Simulation summary

1. SiH4/(2×2)-O/Pt(111) with a quarter monolayer of fcc-site O, undissociated, 0.94 molecules/nm²: vdW-DF2 (remark: at best metastable, as a reacted form is lower in r2SCAN+rVV10) closest bonding distance of adsorbate H to surface Pt 1.93 Å